DFT results

Within harmonic transition-state theory on RPBE//rev-vdW-DF2, the reaction Al(CH3CH(CH2)CH3)2* + RhCl3* → Al(CH3CH(CH2)CH3)2Cl* + RhCl2* on Al/Rh-terminated RhAl(110) (remark: an adsorbate has partly split) is found to have a base-10 logarithm of the per-site reverse rate constant in s⁻¹ at 300 °C and unit coverages of 2.6.
An O atom (bonded to 1 In, 1 Ga and 1 Zn; 3.31 Å from the defect) at interstitial H (charge +1; as a hydroxyl; nearest metals Zn at 2.4 Å, In at 2.6 Å, In at 2.9 Å, In at 3.1 Å and Ga at 3.2 Å) in a-InGaZnO<sub>4</sub> at a low density of 5.24 g/cm³ was studied in LAK on r2SCAN geometries (remark: such values missed their lab check; a learned potential made the glass), where its ¹⁷O QCC (C_Q) equals 4.53 MHz.
the AbA CaC AbA CaC AbA stacking polytype of 5-layer WSe<sub>2</sub> (bottom-up stacking notation, uppercase anions) was studied in r2SCAN+rVV10 (remark: not checked against measurements), where its ΔV (electrostatic potential averaged over atomic sites, layer 5 − layer 4, counted from the bottom) equals -53.6 mV and its areal density of electrons transferred upward from layer 4 to layer 5 equals 1.51 ×10¹² cm⁻².
Within r2SCAN, a nearest-neighbor v<sub>O</sub>–Y<sub>Hf</sub> pair in ordered Hf<sub>0.5</sub>Zr<sub>0.5</sub>O<sub>2</sub> (No. 7) (ferroelectric orthorhombic phase with alternating (001) planes of Hf and Zr, q = +1, at the O site neighboring 2 Hf at 2.04–2.13 Å and 1 Zr at 2.17 Å) is found to have a net atomic charge from Bader analysis for one O atom 3.5 Å from the center of the defect of -1.33 e, a net atomic charge from Bader analysis for one O atom 3.7 Å from the center of the defect of -1.35 e, a net atomic charge from Bader analysis for one Zr atom 3.9 Å from the center of the defect of 2.68 e, an average partial charge from Bader analysis of 3 oxygen atoms 4.9 Å away from the defect center of -1.33 e and a net atomic charge from Bader analysis for one Zr atom 5.4 Å from the center of the defect of 2.67 e.
Within scalar-relativistic r2SCAN, a neutral N atom interacting with a neutral Xe atom in vacuum (lowest state found, E(AB) − E(A) − E(B)) (remark: not checked against measurements) is found to have an energy relative to the separated atoms at R = 0.5 Å of 788.2 eV, an energy relative to the separated atoms at R = 0.6 Å of 451.7 eV, an energy relative to the separated atoms at R = 0.7 Å of 275.5 eV, an energy relative to the separated atoms at R = 0.8 Å of 176.6 eV, an energy relative to the separated atoms at R = 0.9 Å of 115.9 eV and an energy relative to the separated atoms at R = 1 Å of 74.16 eV.
Within B2GP-PLYP-D3(BJ)//ωB97X-D3(BJ), gaseous SiMeCl3 (name: trichloro(methyl)silane) (remark: not checked against measurements) is found to have a vertical ionization energy of 11.48 eV, an adiabatic ionisation energy of 10.70 eV and an anion vertical detachment energy of 2.45 eV.
The reaction Ga (second layer) + Ge (top layer) → Ga (top layer) + Ge (second layer) (direct exchange between the top two layers; the two bonded atoms swap places directly, with no adatom or vacancy to help) on otherwise bare Si(001)-2×1 surface with a full top layer of Ge atoms (surface supercell of 2.36 nm²) was studied in rev-vdW-DF2//r2SCAN+rVV10 (remark: not checked against measurements), where its activation energy from an intermediate equals 0.71 eV and its backward reaction barrier equals 1.30 eV.
Within RPBE + a wind-force scattering model, the exchange of a solute Ge atom with a neighboring Ir vacancy in iridium (No. 225) (jump vector (0, 0.5, 0.5) in fractional coordinates, jump length 2.72 Å) (remark: the same calculation in r2SCAN missed its lab check; its sign is often wrong in transition metals) is found to have an electron-wind coefficient K = Z*<sub>wind</sub> ρ for current along the jump (negative for a push along the electron flow) of 40 uOhm cm.